First-principles data

With DFT-LDA, we obtain for the AbBcBbA BcCaCcB to AbBcBbA CaAbAaC sliding transition of a parallel MoSi2N4 bilayer (biaxial strain ε = -4%, site order: bottom to top, uppercase = anion) (remark: not checked against measurements) an a (constrained to the lattice constant of an identically strained monolayer) of 2.763 angstrom, a change in the electrostatic potential step (top vacuum minus bottom vacuum) of -159.9 mV, a 2D ferroelectric polarization (half the magnitude of the out-of-plane dipole change per area on switching) of 0.708 pC/m, an interlayer slip barrier of 6.50 meV per unit cell, an area-normalized sliding barrier of 0.982 meV Å⁻² and a peak interlayer shear stress τ_max of 310 MPa.

Calculations on a parallel bilayer of GaSe-type AlSe on HfSe2 sliding from AbC AbbA to AbC BccB stacking (stacking listed bottom to top, anions in uppercase, layers strained to a common in-plane lattice constant) with DFT-LDA (remark: not checked against measurements) yield a lattice constant a of 3.685 angstrom, a change in the electrostatic potential step (top vacuum minus bottom vacuum) of -98.0 mV, a 2D ferroelectric polarization (half the magnitude of the out-of-plane dipole change per area on switching) of 0.434 pC/m, an E_barrier for interlayer sliding out of AbC AbbA stacking of 26.01 meV per unit cell, an area-normalized sliding barrier for sliding away from AbC AbbA stacking of 2.211 meV Å⁻² and a sliding energy barrier per cell from AbC BccB stacking of 5.06 meV per unit cell.

Calculations on a monolayer of In2SSe2 adopting the α-In2Se3 structure, layer sequence Se–In–Se–In–S from top to bottom (relaxed from a polar start, tetrahedral metal below and octahedral metal above) with r2SCAN meta-GGA (remark: not checked against measurements; another form is lower than the polar one) yield a lattice constant a of 3.993 angstrom, a thickness between the outermost atomic planes of 6.63 angstrom, a height of the middle anion above the metals' mean of 0.404 angstrom, an out-of-plane 2D polarization (positive upward) of -11.15 pC/m and an electrostatic potential difference (top vacuum minus bottom vacuum) of -1.259 V.

Calculations on a parallel bilayer of H-WTe2 on PtS2 sliding from AbC AbA to AbC BcB stacking (stacking listed bottom to top, anions in uppercase, layers strained to a common in-plane lattice constant) with rev-vdW-DF2 (remark: not checked against measurements) yield a lattice constant a of 3.539 angstrom, a change in the electrostatic potential step (top vacuum minus bottom vacuum) of -56.1 mV and a 2D ferroelectric polarization (half the magnitude of the out-of-plane dipole change per area on switching) of 0.248 pC/m.